Computed values

r²SCAN+rVV10 gives the etch step (*O)3SiCl + HCl(g) + H2O(g) → (*O)2SiCl2 + *OH + H2O(g) (HCl breaking the Si-O back bond, with H2O as the proton's relay) on amorphous SiO2 with 4.1 OH per nm² (at the Si that starts bonded to O at 1.60, O at 1.62, O at 1.64 and Cl at 2.04 Å, whose 1.64 Å bond breaks, 1.45 nm² cell) (remark: this method missed its lab check on barriers; one patch of a glass that a learned potential made; one site of one small amorphous model; the reference surface relaxed to a lower form; the surface is metastable, as it has a lower form) an activation barrier (from the adsorbed state) of 1.14 eV, a transition-state energy (relative to the separated reactants) of 0.00 eV and a reverse barrier (from the adsorbed products) of 1.73 eV.